Relaxed structures from a DFT study of a CuInP2S6-type monolayer of AgGaP2S6

They can include metastable forms, forms that only their symmetry keeps from distorting, and reference structures, such as a clean host or a free molecule. Many lattices were held, and may come from another functional.

A free-standing sheet (1 Ag, 1 Ga, 2 P and 6 S atoms), relaxed in r2SCAN+rVV10:
10
Lattice="5.2363 -3.0232 0 5.2363 3.0232 0 0 0 18" pbc="T T F"
S 5.414 -1.068 7.367
S 8.69 -0.823 7.367
S 6.84 1.891 7.366
P 0 0 7.897
Ag 3.491 0 9.007
Ga 6.982 0 9.002
P 0 0 10.109
S 6.84 -1.89 10.639
S 8.69 0.821 10.639
S 5.417 1.068 10.639

A free-standing sheet (1 Ag, 1 Ga, 2 P and 6 S atoms), relaxed in r2SCAN+rVV10 with the lattice free:
10
Lattice="5.2363 -3.0232 0 5.2363 3.0232 0 0 0 18" pbc="T T F"
S 5.416 -1.068 7.364
S 8.69 -0.822 7.364
S 6.84 1.89 7.364
P 0 0 7.894
Ag 3.491 0 9
Ga 6.982 0 9
P 0 0 10.106
S 6.84 -1.89 10.636
S 8.69 0.822 10.636
S 5.416 1.068 10.636

A free-standing sheet (1 Ag, 1 Ga, 2 P and 6 S atoms), relaxed in r2SCAN:
10
Lattice="5.26 -3.0369 0 5.26 3.0369 0 0 0 18" pbc="T T F"
S 5.443 -1.081 7.368
S 8.734 -0.819 7.368
S 6.862 1.9 7.368
P 0 0 7.897
Ag 3.506 0 9.008
Ga 7.013 0 9.002
P 0 0 10.109
S 6.862 -1.899 10.638
S 8.734 0.817 10.639
S 5.446 1.081 10.638

A free-standing sheet (1 Ag, 1 Ga, 2 P and 6 S atoms), relaxed in r2SCAN with the lattice free:
10
Lattice="5.26 -3.0369 0 5.26 3.0369 0 0 0 18" pbc="T T F"
S 5.444 -1.081 7.364
S 8.734 -0.818 7.364
S 6.862 1.899 7.364
P 0 0 7.894
Ag 3.507 0 9
Ga 7.013 0 9
P 0 0 10.106
S 6.862 -1.899 10.636
S 8.734 0.818 10.636
S 5.444 1.081 10.636

A free-standing sheet (1 Ag, 1 Ga, 2 P and 6 S atoms), relaxed in PBEsol:
10
Lattice="5.2013 -3.0029 0 5.2013 3.0029 0 0 0 18" pbc="T T F"
S 5.367 -1.036 7.372
S 8.616 -0.839 7.371
S 6.821 1.876 7.37
P 0 0 7.895
Ag 3.467 0 9.011
Ga 6.935 0.001 9.001
P 0 -0.001 10.11
S 6.821 -1.874 10.635
S 8.615 0.836 10.636
S 5.37 1.035 10.635

A free-standing sheet (1 Ag, 1 Ga, 2 P and 6 S atoms), relaxed in PBEsol with the lattice free:
10
Lattice="5.2013 -3.0029 0 5.2013 3.0029 0 0 0 18" pbc="T T F"
S 5.369 -1.036 7.368
S 8.615 -0.838 7.368
S 6.821 1.874 7.368
P 0 0 7.893
Ag 3.468 0 9
Ga 6.935 0 9
P 0 0 10.107
S 6.821 -1.874 10.632
S 8.615 0.838 10.632
S 5.369 1.036 10.632

A free-standing sheet (1 Ag, 1 Ga, 2 P and 6 S atoms), relaxed in LDA:
10
Lattice="5.1503 -2.9735 0 5.1503 2.9735 0 0 0 18" pbc="T T F"
S 5.306 -1.011 7.385
S 8.523 -0.845 7.384
S 6.771 1.858 7.384
P 0 0 7.9
Ag 3.433 0 9.011
Ga 6.867 0 9.001
P 0 -0.001 10.105
S 6.77 -1.855 10.622
S 8.522 0.842 10.622
S 5.309 1.011 10.621

A free-standing sheet (1 Ag, 1 Ga, 2 P and 6 S atoms), relaxed in LDA with the lattice free:
10
Lattice="5.1503 -2.9735 0 5.1503 2.9735 0 0 0 18" pbc="T T F"
S 5.308 -1.012 7.381
S 8.523 -0.844 7.381
S 6.771 1.856 7.381
P 0 0 7.897
Ag 3.434 0 9
Ga 6.867 0 9
P 0 0 10.103
S 6.771 -1.856 10.619
S 8.523 0.844 10.619
S 5.308 1.012 10.619
